{"compound": "O-site F dopant in amorphous InGaZnO (In/Ga/Zn = 3/1/2)", "method": "DFT-r2SCAN", "remark": "a learned potential made the glass; not checked against measurements; the sites that gave a value needn't be typical; some of the neutral vacancies are shallow in r2SCAN, and may ionise in a larger cell", "standard deviation over sites of the Fermi level, counted upwards from the conduction band minimum, at which the ion takes two electrons and parts into a neutral O vacancy and a distant ion (charge +1) [eV]": 0.29}
{"compound": "one F atom replacing one O atom in amorphous In-Zn oxide (In:Zn atomic ratio 1:2)", "method": "DFT-r2SCAN", "remark": "a learned potential made the glass; not checked against measurements; some of the neutral vacancies are shallow in r2SCAN, and may ionise in a larger cell", "standard deviation over sites of the Fermi level, counted upwards from the conduction band minimum, at which the ion takes two electrons and parts into a neutral O vacancy and a distant ion (charge +1) [eV]": 0.24}